crystal & symmetry & theory & energy of formation [eV/atom] \\
\hline
LaTlS$_2$ & R-3m & r2SCAN & -1.8 \\